{"formula": "gas-phase dissociative ionization e⁻ + Se(tBu)2 → Se(tBu)⁺ + tBu + 2 e⁻", "xc": "r²SCAN-D4//ωB97X-D3(BJ)", "remark": "not checked against measurements", "thermochemical threshold Eth(0 K) [eV]": 10.42}
{"formula": "the gas-phase ion-pair formation e⁻ + SiCl3(iPr-amd) → SiCl2(iPr-amd)⁺ + Cl⁻ + e⁻", "case": "iPr-amd: N,N'-diisopropylacetamidinato", "xc": "ωB97M-V//ωB97X-D3(BJ)", "remark": "not checked against measurements", "thermochemical threshold Eth(0 K) [eV]": 5.49}
{"formula": "the gas-phase dissociative electron attachment e⁻ + Ru(CO)2(tBu-dad) → Ru(CO)2⁻ + tBu-dad", "case": "tBu-dad: 1,4-di-tert-butyl-1,4-diazabutadiene", "xc": "B2GP-PLYP-D3(BJ)//ωB97X-D3(BJ)", "remark": "not checked against measurements; a ground state's spin is unsure", "thermochemical threshold Eth(0 K) [eV]": 1.38}
{"formula": "gas-phase ion-pair formation e⁻ + SbMe2(NEt2) → SbMe2⁻ + NEt2⁺ (rearranged) + e⁻", "xc": "PBE0-D3(BJ)//ωB97X-D3(BJ)", "remark": "not checked against measurements", "thermochemical threshold Eth(0 K) [eV]": 6.46}
{"formula": "gas-phase process BBr3·py + e⁻ → BBr3⁻ + py⁺ + e⁻", "case": "py: pyridine", "xc": "CCSD(T)//ωB97X-D3(BJ)", "remark": "not checked against measurements", "thermochemical threshold Eth(0 K) [eV]": 9.57}
{"formula": "reaction Fe(CO)3(PF3)(g) + e⁻ → Fe(CO)2(PF3)⁺(g) + CO(g) + 2e⁻", "xc": "PBE0-D3(BJ)//ωB97X-D3(BJ)", "remark": "not checked against measurements; a ground state's spin is unsure", "thermochemical threshold Eth(0 K) [eV]": 8.57}
{"formula": "gas-phase dissociative electron attachment e⁻ + V(O)Et3 → VEt3⁻ (rearranged) + O", "xc": "B2GP-PLYP-D3(BJ)//ωB97X-D3(BJ)", "remark": "not checked against measurements", "thermochemical threshold Eth(0 K) [eV]": 6.52}
{"formula": "gas-phase ion-pair formation e⁻ + Si(NMe2)(OEt) → Si(OEt)⁻ + NMe2⁺ (rearranged) + e⁻", "xc": "CCSD(T)//ωB97X-D3(BJ)", "remark": "not checked against measurements", "thermochemical threshold Eth(0 K) [eV]": 9.30}
{"formula": "gas-phase dissociative ionization e⁻ + B(NH2)(NHtBu)2 → B(NHtBu)2⁺ + NH2 + 2 e⁻", "xc": "ωB97M-V//ωB97X-D3(BJ)", "remark": "not checked against measurements", "thermochemical threshold Eth(0 K) [eV]": 9.93}
{"formula": "the gas-phase dissociative electron attachment e⁻ + Mg(OH)(hfac) → Mg(hfac) + OH⁻", "case": "hfac: hexafluoroacetylacetonato", "xc": "r²SCAN-D4//ωB97X-D3(BJ)", "remark": "not checked against measurements", "thermochemical threshold Eth(0 K) [eV]": 3.03}
{"formula": "gas-phase ion-pair formation e⁻ + NbCl4(OSiMe3) → NbCl4⁻ + OSiMe3⁺ (rearranged) + e⁻", "xc": "PBE0-D3(BJ)//ωB97X-D3(BJ)", "remark": "not checked against measurements", "thermochemical threshold Eth(0 K) [eV]": 7.46}
{"formula": "gas-phase ion-pair formation e⁻ + MnCp(CO)2(NCMe) → MnCp(CO)(NCMe)⁻ (rearranged) + CO⁺ + e⁻", "case": "NCMe: acetonitrile", "xc": "ωB97M-V//ωB97X-D3(BJ)", "remark": "not checked against measurements; the double hybrid and the other functionals disagree; a ground state's spin is unsure; spin-contaminated", "thermochemical threshold Eth(0 K) [eV]": 14.72}
{"formula": "the gas-phase dissociative ionization e⁻ + PdCl2(cod) → PdCl(cod)⁺ + Cl + 2 e⁻", "case": "cod: 1,5-cyclooctadiene", "xc": "ωB97M-V//ωB97X-D3(BJ)", "remark": "not checked against measurements", "thermochemical threshold Eth(0 K) [eV]": 9.98}
{"formula": "the gas-phase dissociative electron attachment e⁻ + HfCl3(NSi2H6) → HfCl3⁻ + NSi2H6", "xc": "CCSD(T)//ωB97X-D3(BJ)", "remark": "not checked against measurements", "thermochemical threshold Eth(0 K) [eV]": 3.64}
{"formula": "gas-phase dissociative ionization e⁻ + PtCl2(cod) → PtCl2⁺ + cod + 2 e⁻", "case": "cod: 1,5-cyclooctadiene", "xc": "PBE0-D3(BJ)//ωB97X-D3(BJ)", "remark": "not checked against measurements", "thermochemical threshold Eth(0 K) [eV]": 13.82}
{"formula": "reaction SeH(NiPr2)(g) + e⁻ → SeH(g) + NiPr2⁻(g)", "xc": "ωB97M-V//ωB97X-D3(BJ)", "remark": "not checked against measurements", "thermochemical threshold Eth(0 K) [eV]": 1.16}
{"formula": "the gas-phase dissociative electron attachment e⁻ + MgCp(SiMe3) → Mg(SiMe3) + Cp⁻", "xc": "PBE0-D3(BJ)//ωB97X-D3(BJ)", "remark": "not checked against measurements", "thermochemical threshold Eth(0 K) [eV]": 1.76}
{"formula": "the gas-phase dissociative ionization e⁻ + ScCl3(PMe3) → ScCl3⁺ + PMe3 + 2 e⁻", "xc": "ωB97M-V//ωB97X-D3(BJ)", "remark": "not checked against measurements", "thermochemical threshold Eth(0 K) [eV]": 12.47}
{"formula": "dissociative (e,2e) reaction of gas-phase ZrCl3(NSi2H6) leading to neutral ZrCl2(NSi2H6) and the Cl⁺ ion", "xc": "CCSD(T)//ωB97X-D3(BJ)", "remark": "not checked against measurements", "thermochemical threshold Eth(0 K) [eV]": 17.90}
{"formula": "gas-phase dissociative electron attachment e⁻ + Ta(NEt)Br3 → TaBr3 + NEt⁻", "xc": "CCSD(T)//ωB97X-D3(BJ)", "remark": "not checked against measurements; a ground state's spin is unsure; spin-contaminated", "thermochemical threshold Eth(0 K) [eV]": 6.27}
{"formula": "gas-phase dissociative ionization e⁻ + B(iPr)3 → B(iPr)2⁺ + iPr + 2 e⁻", "xc": "r²SCAN-D4//ωB97X-D3(BJ)", "remark": "not checked against measurements", "thermochemical threshold Eth(0 K) [eV]": 9.45}
{"formula": "gas-phase ion-pair formation e⁻ + SbH(iPr)2 → SbH(iPr)⁻ + iPr⁺ + e⁻", "xc": "B2GP-PLYP-D3(BJ)//ωB97X-D3(BJ)", "remark": "not checked against measurements", "thermochemical threshold Eth(0 K) [eV]": 8.36}
{"formula": "gas-phase dissociative ionization e⁻ + Cu(nacnac)(OH2) → Cu(nacnac) + H2O⁺ + 2 e⁻", "case": "nacnac: N,N'-dimethyl-2,4-pentanediiminato", "xc": "r²SCAN-D4//ωB97X-D3(BJ)", "remark": "not checked against measurements", "thermochemical threshold Eth(0 K) [eV]": 12.70}
{"formula": "gas-phase dissociative electron attachment e⁻ + ScCl2(OtBu) → ScCl2⁻ + OtBu", "xc": "CCSD(T)//ωB97X-D3(BJ)", "remark": "not checked against measurements; spin-contaminated", "thermochemical threshold Eth(0 K) [eV]": 3.93}
{"formula": "the gas-phase dissociative ionization e⁻ + CoCp(PMe3) → CoCp⁺ + PMe3 + 2 e⁻", "xc": "B2GP-PLYP-D3(BJ)//ωB97X-D3(BJ)", "remark": "not checked against measurements", "thermochemical threshold Eth(0 K) [eV]": 9.21}
{"formula": "gas-phase dissociative electron attachment e⁻ + Mg(OH)(dmap) → Mg(OH)⁻ + dmap", "case": "dmap: 1-dimethylamino-2-propoxo", "xc": "B2GP-PLYP-D3(BJ)//ωB97X-D3(BJ)", "remark": "not checked against measurements", "thermochemical threshold Eth(0 K) [eV]": 3.95}
{"formula": "gas-phase ion-pair formation e⁻ + SiBr(NMe2)2 → SiBr(NMe2)⁻ + NMe2⁺ (rearranged) + e⁻", "xc": "CCSD(T)//ωB97X-D3(BJ)", "remark": "not checked against measurements", "thermochemical threshold Eth(0 K) [eV]": 7.30}
{"formula": "process Cr(OAc)3(g) + e⁻ → Cr(OAc)2(g) + OAc⁺(g, rearranged) + 2e⁻", "xc": "ωB97M-V//ωB97X-D3(BJ)", "remark": "not checked against measurements", "thermochemical threshold Eth(0 K) [eV]": 11.23}
{"formula": "gas-phase dissociative electron attachment e⁻ + InCl2(hmds) → InCl(hmds)⁻ + Cl", "case": "hmds: bis(trimethylsilyl)amido", "xc": "PBE0-D3(BJ)//ωB97X-D3(BJ)", "remark": "not checked against measurements", "thermochemical threshold Eth(0 K) [eV]": 0.97}
{"formula": "the gas-phase dissociative electron attachment e⁻ + Se(NHMe)(NEtMe) → Se(NEtMe) + NHMe⁻", "xc": "B2GP-PLYP-D3(BJ)//ωB97X-D3(BJ)", "remark": "not checked against measurements", "thermochemical threshold Eth(0 K) [eV]": 1.59}
{"formula": "gas-phase dissociative electron attachment e⁻ + YCl2(NMe2) → YCl(NMe2) + Cl⁻", "xc": "B2GP-PLYP-D3(BJ)//ωB97X-D3(BJ)", "remark": "not checked against measurements", "thermochemical threshold Eth(0 K) [eV]": 1.88}
{"formula": "gas-phase dissociative ionization e⁻ + Pt(MeCp)HMe2 → Pt(MeCp)Me2⁺ + H + 2 e⁻", "xc": "ωB97M-V//ωB97X-D3(BJ)", "remark": "not checked against measurements", "thermochemical threshold Eth(0 K) [eV]": 9.59}